First-principles data

interstitial O near the interface of SiO2 on the polar faces of 4H-SiC, 4.6 Å inside 4H-SiC at interface 1 with SiO2 (Si face, (0001)), bonds to 1 C plus 1 Si in the 0 charge state and to 3 Si in the -2 charge state | TASK (remark: one site in one model; one charge is only metastable; a charge may be bound only by the small cell; the same calculation in HSE06 missed its lab check) | ε(0/-1) − E_VBM, 4H-SiC 3.30 eV
C interstitial near the Al2O3/4H-SiC(0001) interface, 0.6 Å into the amorphous Al2O3 from interface 2, the C face, (000-1), of 4H-SiC against Al2O3, bonded to 1 C + 1 O at charge +2, bonded to 1 Al + 1 C + 1 O at charge -4 | TASK (remark: one site in one model; a metastable level in HSE06; includes a wider rearrangement of the stack; not converged with the cell's size; the same calculation in HSE06 missed its lab check) | ε(-1/-2) − E_VBM, 4H-SiC 0.80 eV | ε(-2/-3) − E_VBM, 4H-SiC 1.31 eV | ε(-3/-4) − E_VBM, 4H-SiC 1.10 eV